## In$_2$AlAs$_2$Sb (space group P3m1)
PBEsol results
bulk modulus: 55 GPa

## Al$_2$TeSe (space group P-6m2)
PBE+D3(BJ) results
bulk modulus: 28 GPa

## Cd3TeSSe (space group Cm)
PBE results
bulk modulus: 43 GPa

## SiGe$_5$C$_4$ (space group Cm)
PET-OMAD-S (machine-learned potential) results
bulk modulus: 119 GPa

## Ta$_2$W$_2$C$_3$N (space group Fmm2)
MACE-MPA-0 (machine-learned potential) results
bulk modulus: 360 GPa

## In$_3$GaTeSe$_3$ (space group P3m1)
MACE-MPA-0+D3(BJ) (machine-learned potential) results
bulk modulus: 28 GPa

## Ag$_3$Zn$_7$ (space group P3m1)
revPBE results
bulk modulus: 83 GPa

## ScInTa$_2$O$_8$ (space group P2)
MACE-MPA-0+D3(BJ) (machine-learned potential) results
bulk modulus: 171 GPa

## Ni$_2$InSb (space group Pmn2$_1$)
PET-OMat-S (machine-learned potential) results
remark: doubtful: it relaxed to a cell whose proportions differ from the given one's by over 8%
bulk modulus: 88 GPa

## GeSi3 (space group C2/m)
r2SCAN results
bulk modulus: 91 GPa

## Sn$_4$Te$_3$Se (space group Pm-3m)
PET-MAD-S 1.6 (machine-learned potential) results
bulk modulus: 40 GPa

## CrMnSe$_2$ (space group P-3m1)
PET-OMat-S (machine-learned potential) results
remark: not the ground state
bulk modulus: 37 GPa

## ilmenite-type lithium niobate (space group R-3)
PET-OMAD-S (machine-learned potential) results
bulk modulus: 84 GPa
expt.: LiNbO3 (trigonal, R3c): bulk modulus 114.9 GPa (single crystal, 293 K, Hill average of single-crystal constants, adiabatic, resonance)

## Hg$_4$ZnSeTe$_4$ (space group R3m)
PET-OMat-S (machine-learned potential) results
bulk modulus: 36 GPa

## Zn$_3$CdSe$_4$ (space group P-43m)
PBE results
bulk modulus: 53 GPa

## W2MoS3Se3 (space group Cm)
PET-OMat-S+D3(BJ) (machine-learned potential) results
bulk modulus: 56 GPa

## TaMoN2 (space group P-3m1)
PBE results
bulk modulus: 336 GPa

## Li$_4$Zn$_4$AsP$_3$ (space group P-43m)
PET-OMat-S (machine-learned potential) results
bulk modulus: 57 GPa

## gray tin (tin)
PBE results
bulk modulus: 36 GPa
expt.: bulk modulus 42.6 GPa (α (diamond cubic))

## RuCoAl$_2$ (space group P4/mmm)
PET-OMat-S (machine-learned potential) results
bulk modulus: 180 GPa

## MnFeCoPd3Ni6 (space group Pm)
PET-OMat-S (machine-learned potential) results
bulk modulus: 165 GPa

## NaTh$_3$ (space group Pm-3m)
PET-OMat-S (machine-learned potential) results
bulk modulus: 44 GPa

## CuNiSn$_8$ (space group C222)
PBEsol results
bulk modulus: 65 GPa

## Ru2CoNi (space group Pmmm)
MACE-MPA-0 (machine-learned potential) results
bulk modulus: 264 GPa

## TaNbC2 (space group C2/m)
PET-OMat-S (machine-learned potential) results
bulk modulus: 297 GPa

## AlGa$_3$Te$_2$Se$_2$ (space group Cm)
PET-OMat-S+D3(BJ) (machine-learned potential) results
bulk modulus: 30 GPa

## rock-salt lead selenide (space group Fm-3m)
PET-MAD-S 1.6 (machine-learned potential) results
bulk modulus: 47 GPa
expt.: bulk modulus 54 GPa (cubic, from single-crystal elastic constants)

## Ag$_3$Pd (space group Pm-3m)
PBEsol results
bulk modulus: 137 GPa

## Sb$_4$Se$_3$Te$_3$ (space group Pm)
PET-OMat-S+D3(BJ) (machine-learned potential) results
bulk modulus: 27 GPa

## InAlCTe (space group R3m)
MACE-MPA-0 (machine-learned potential) results
remark: doubtful: it relaxed to a cell whose proportions differ from the given one's by over 8%
bulk modulus: 63 GPa

## AlB$_5$O (space group C2/m)
MACE-MPA-0 (machine-learned potential) results
bulk modulus: 186 GPa

## Fe$_2$Co$_2$Ni (space group C2/m)
MEAM (force field) results
bulk modulus: 227 GPa